DFT results

Calculations on a neutral Mo-site vacancy in B4Mo2Ti3W (Amm2) (30 atoms per supercell, pure elements as reference) with PBEsol yield a defect formation energy of 4.83 eV.
With MACE-MPA-0 (machine-learned potential), we obtain for neutral Cu on the S site (4-fold site) in CuMn3S8Sn2 (R3m) (28 atoms per supercell, pure elements as reference) (remark: doubtful: it relaxed to a cell whose proportions differ from the given one's by over 8%) a defect formation energy of 2.54 eV.
Calculations on a neutral Pd-site vacancy (6-fold site) in CuPd5Se8 (I-4m2) (28 atoms per supercell, pure elements as reference) with r2SCAN+D3(BJ)-ATM (remark: doubtful: it includes the strain energy of another functional's geometry) yield a defect formation energy of 2.16 eV.
With HSE06, we obtain for neutral B on the Rh site in BMgRh3 (Pm-3m) (35 atoms per supercell, pure elements as reference) (remark: doubtful: it includes the strain energy of another functional's geometry) a defect formation energy of 1.20 eV.
With GAM, we obtain for a neutral interstitial C atom in Ca3CuPt3 (Cmcm) (42 atoms per supercell, pure elements as reference) (remark: doubtful: it includes the strain energy of another functional's geometry) a defect formation energy of 2.48 eV.
Calculations on a neutral Nb-site vacancy in 2H-NbTe2 (P6_3/mmc) (24-atom supercell, Te-rich conditions) with mBEEF (remark: doubtful: it includes the strain energy of another functional's geometry) yield a defect formation energy of 1.23 eV.
With SCAN, we obtain for a neutral Se-site vacancy (next to 1 Ga and 3 Rh) in a sheet of GaRhSe3 (20 atoms per supercell, pure elements as reference) (remark: doubtful: it includes the strain energy of another functional's geometry) a defect formation energy of 2.58 eV.
Calculations on a neutral Ge-site vacancy in Ge2MgNi9 (P4/mmm) (48 atoms per supercell, pure elements as reference) with PET-OMat-S (machine-learned potential) yield a defect formation energy of 3.10 eV.
Calculations on a neutral O interstitial in NaCaLuH6 (P-6) (54-atom cell, from the pure elements) with MS0 (remark: doubtful: it includes the strain energy of another functional's geometry) yield a defect formation energy of -3.49 eV.
With HSE06, we obtain for neutral Si on the Ge site (next to 1 C) in CGe3Si2 (P3m1) (54 atoms per supercell, pure elements as reference) (remark: doubtful: it includes the strain energy of another functional's geometry) a defect formation energy of -0.47 eV.
With SevenNet-l3i5+D3(BJ) (machine-learned potential), we obtain for a neutral O vacancy in ZnN2O6 (Pa-3) (36-atom cell, from the pure elements) a defect formation energy of 1.31 eV.
Calculations on a neutral Ir vacancy (5-fold site) in La2Ir3PtSn4 (P-4m2) (30-atom cell, from the pure elements) with PET-MAD-S 1.6 (machine-learned potential) yield a defect formation energy of 0.57 eV.
Calculations on a neutral interstitial H atom in HgPb3Sn2Te6 (Pm) (24 atoms per supercell, pure elements as reference) with r²SCAN (remark: doubtful: it includes the strain energy of another functional's geometry) yield a defect formation energy of 1.37 eV.
With rVV10, we obtain for a neutral Bi-site vacancy (site 1 of 2) in BaBi4Cl2O6 (I4/mmm) (26 atoms per supercell, pure elements as reference) a defect formation energy of 4.61 eV.
With PBEsol, we obtain for a neutral Ge-site vacancy (site 2 of 2) in ordered TiPtGe0.5Si0.5 (R3m) (48 atoms per supercell, pure elements as reference) a defect formation energy of 4.17 eV.
Calculations on a neutral Te-site vacancy (next to 3 Ga) in AlGa2Te3 (C2/m) (36 atoms per supercell, pure elements as reference) with r2SCAN+D4 (remark: doubtful: it includes the strain energy of another functional's geometry) yield a defect formation energy of 2.73 eV.